{"compound": "rock-salt indium(II) telluride", "system": "pressure: 4 GPa", "method": "r²SCAN", "phonon-limited resistivity at 300 K [μΩ cm]": 15}
{"compound": "cubic zinc(II) sulfide", "method": "GW (G₀W₀@PBEsol)", "theoretical smallest direct gap [eV]": 3.369, "measured": "band gap = 3.66 eV (zincblende, 300 K)"}